First-principles data

Compound, System, Theory, Remark, "Zn 1s binding energy shift in the initial-state approximation, relative to the Zn mean in the pristine film [eV]", "Zn 1s binding energy shift without final-state effects, relative to the same atom in the absence of the defect [eV]"
low-density a-InGaZnO4 (ρ = 5.24 g/cm³), "Zn atom (bonded to 3 O and 1 H; to 4 O without the defect; 1.73 Å from the defect) at an O vacancy holding one H (charge +1; as H on metal; the missing O was bonded to 2 Ga and 1 Zn; nearest metals Ga at 1.7 Å, Zn at 1.8 Å, Ga at 2.8 Å, Zn at 3.4 Å and Ga at 3.7 Å)", r²SCAN, "not checked against measurements; a learned potential made the glass; the structure isn't a minimum in HSE06; includes a lasting rearrangement of the glass; without the cell's charged background, about 0.2 eV higher per unit of positive charge; with the core hole its sign may differ", 1.06, 0.86